Simulation summary

| Crystal | Space group | Theory | Remark | Energy relative to the composition-weighted average of BaAg2Ga3 and BaHg2Ga3 in their P6/mmm forms [meV/atom] |
|---|---|---|---|---|
| Ba2AgHg3Ga6 | P-6m2 | HSE12s | doubtful | -5.531 |